Calculated properties

AlDy, (110) surface slab, about 10 Å thick by GGA-PBEsol => lattice constant a 3.557 Å, lattice constant b 5.031 Å, mean distance to the nearest neighbour 3.076 Å, height between the outermost atoms 8.117 Å